DFT results

crystal	case	theory	remark	Arrhenius activation energy of molecular desorption (250 °C) [eV]	log10 of the rate constant of molecular desorption in s⁻¹ (150 °C)	log10 of the rate constant of molecular desorption in s⁻¹ (250 °C)	log10 of the rate constant of molecular desorption in s⁻¹ (350 °C)	log10 of the rate constant of molecular desorption in s⁻¹ (450 °C)
methylated amorphous SiO2 with 2.8 × 10¹⁴ Si-CH3/cm² and 1.4 × 10¹⁴ OH/cm² (SiOCH model)	trimethylaluminium adsorbed, 1.45 nm² surface unit cell	transition-state theory on HSE06-D3(BJ)//r2SCAN+rVV10	not checked against measurements; one patch of a glass that a learned potential made; the slab may have a lower form	0.92	6.9	9.1	10.5	11.5